* ordered Sn0.25Ge0.75Se0.75Te0.25 (space group Pm): HSE06@PBE calculated smallest direct gap 0.769 eV